[r²SCAN] TaCr2Pt8 (space group Immm): absolute local spin moment on Cr including SOC = 2.99 μ_B
[r²SCAN] NiRhPdGa (space group F-43m): formation energy = -0.38 eV per atom
[HSE06] K2ErBiTe4 (space group P2/m, #10) (remark: 4f levels left out): calculated Eg^dir = 2.24 eV
[r²SCAN] Mg4Pt3Au (space group P4/mmm, #123): elastic stiffness constant C11 = 199 GPa, elastic stiffness constant C12 = 75.7 GPa, elastic stiffness constant C13 = 104 GPa, elastic stiffness constant C33 = 146 GPa, elastic stiffness constant C44 = 76.8 GPa, elastic stiffness constant C66 = 60.6 GPa
[r²SCAN] U2PuN3 (space group Immm): electron occupation of the 5f subshell per plutonium atom = 5.1, occupied Pu 5f band centre relative to EF = -1.05 eV, electron occupation of the 2p subshell per nitrogen atom = 3.7, occupied N 2p band centre relative to EF = -3.65 eV
[HSE06] RbP7 (space group Pbcm, #57): calculated Eg^dir = 1.91 eV, calculated Eg (with SOC) = 1.90 eV
[r2SCAN+rVV10] K3PrDy2S6 (space group C2/m, #12): electron occupation of the 3p subshell per potassium atom = 6.0, centre of gravity of the occupied K 3p states with respect to the top of the valence band = -12.67 eV, electron occupation of the 5d subshell per praseodymium atom = 1.8, electron occupation of the 5d subshell per dysprosium atom = 1.8, electron occupation of the 3p subshell per sulfur atom = 4.9, centre of gravity of the occupied S 3p states with respect to the top of the valence band = -1.37 eV
[r²SCAN] Mn2CrAl (space group Fm-3m, #225): formation energy = -0.18 eV per atom